Within DFT (r2SCAN), NaAgPdH4 (P4/nmm, No. 129) (remark: doubtful: it includes the strain energy of another functional's geometry) is found to have an energy relative to the I-4m2 order of -4.288 meV/atom.
CsRbPdHgI6 (P42/mmc, No. 131) was studied in optB88-vdW (remark: doubtful: it includes the strain energy of another functional's geometry), where its energy relative to the I-4m2 order equals -0.324 meV/atom.
Within MACE-MPA-0 (machine-learned potential), Ga3PSb2 (C222) is found to have an energy relative to the I-4m2 order of -11.43 meV/atom.
MgZn2O3 (C222) was studied in SevenNet-0 (machine-learned potential), where its energy relative to the I-4m2 order equals 1.115 meV/atom.
Within DFT-PBE, HfSnS4 (C2/c) is found to have an energy relative to the I-4m2 order of -11.67 meV/atom and a hole mass (harmonic mean over directions) of 1.855 m_e.
Al3PAs2 (C222, No. 21) was studied in SCAN (remark: doubtful: it includes the strain energy of another functional's geometry), where its energy relative to the I-4m2 order equals -0.535 meV/atom.
GeSc2Te4 (Cmme, No. 67) was studied in DFT-PBEsol (remark: doubtful: it includes the strain energy of another functional's geometry), where its energy relative to the I-4m2 order equals 8.359 meV/atom.
Within revPBE, ScGeSbTe4 (Cmme, No. 67) (remark: doubtful: it includes the strain energy of another functional's geometry) is found to have an energy relative to the I-4m2 order of 15.20 meV/atom.